Computed values

| compound | case | method | remark | result |
|---|---|---|---|---|
| Si(100)-(2×1) with two F atoms per dimer, one at each end | surface F atom (bonded to Si, and to Al of the adsorbate; 0.1 Å above the adsorbate-free surface's top heavy atom) beside intact adsorbed AlMe2Cl, coverage 0.85 per nm² | r2SCAN+rVV10 | at best metastable, as a reacted form is lower | F–Si bond length 1.69 Å; fluorine–aluminum bond distance to the adsorbate 1.96 Å |
| bare β-Si3N4(0001) | F atom (bonded to Si of the surface; one of 2 alike) of reacted F2 (split into 2 × F (on Si)), coverage 0.67 per nm² | r2SCAN+rVV10 | the surface is metastable, as it has a lower form; other products may be lower | r(F_ads–Si_surf) 1.57 Å; height along the surface normal, measured from the adsorbate-free slab's topmost heavy atom 1.1 Å |